First-principles data

## NbVAs2Cl2 (No. 10)
DFT (PBEsol) results
shortest Cl nearest-neighbour distance: 2.378 Å
distance from chlorine to the furthest atom in its first coordination sphere: 2.486 Å